DFT results

Q: What does rev-vdW-DF2 give for HfSe2Te2Zr (P-3m1) (under biaxial strain of +0.5% in the (0001) plane)?
A: The density of states within about 0.4 eV of the Fermi level is 0.267 states/eV per atom, the energy relative to the unstrained cell is 0.448 meV/atom and the mean in-plane stress, positive in tension is 0.510 GPa.